DD-PBE0 on HSE06 geometries predicts that a substitutional Mg impurity at the Hf site paired with a substitutional Ti impurity at the Hf site in monoclinic HfO₂ (charge -1, spin 1/2, about C1 symmetry, nucleus: Hf with 7 O at 2.03 to 2.23 Å, 2.17 Å from the atom with the most spin) (remark: this charge is never the stable one) has a Voronoi spin population of the atom of -0.011 electrons.
PBEsol on HSE06 geometries predicts that a substitutional Sc impurity at the Si site paired with the C self-interstitial in 4H-SiC (P6₃mc, hexagonal) (4H polytype, charge 0, spin 1/2, on the quasi-cubic site of Si, about Cs symmetry, nucleus: Si with 4 C at 1.83 to 1.95 Å, 4.6 Å from the atom with the most spin) has a Voronoi spin population of the atom of 0.012 electrons.